HfZrTi2Se8, sheet; HSE06 hybrid DFT; E_vac − E_VBM: 5.78 eV
KTlSe3 (110) surface (Cmc21), film thickness 12.0 Å; WC; E_vac − E_VBM: 4.52 eV
Li2PdI6, sheet; AM05; E_vac − E_VBM: 6.10 eV
K2NaScF6, (100) film, about 12 Å thick, with Br for the outermost F; DFT-LDA; E_vac − E_VBM: 7.59 eV
HfSn2S6 (C2/m), sheet, 2-layer stack; HSE06@PBE; E_vac − E_VBM: 7.20 eV
Ca2MoO5 (100) surface (C2), film thickness 12.9 Å; MGGAC; E_vac − E_VBM: 5.70 eV
Cd4ZnSTe4 (100) surface (Imm2), film thickness 8.9 Å; DFT (PBEsol) (remark: doubtful: the cells may differ in a second way, such as a distortion that only some of them made, so their differences needn't come from the stated change); E_vac − E_VBM: 5.24 eV